Task: estimate the r2SCAN result for P on Si's site next to Zr on Si's site in α-quartz SiO2 in P3221 (charge +1).
Answer: Bader effective charge of an individual O atom at a distance of 0.6 Å from the defect center -1.46 e, Bader effective charge of an individual O atom at a distance of 2.3 Å from the defect center -1.58 e, O QTAIM charge (single atom, 2.6 Å from the defect centre, lower-valued of 2 site types there) -1.57 e, net Bader charge of one oxygen atom located 2.6 Å from the center of the defect, for the higher-valued of 2 kinds of site there -1.42 e, O QTAIM charge (single atom, 2.9 Å from the defect centre, lower-valued of 2 site types there) -1.58 e and net Bader charge of one oxygen atom located 2.9 Å from the center of the defect, for the higher-valued of 2 kinds of site there -1.42 e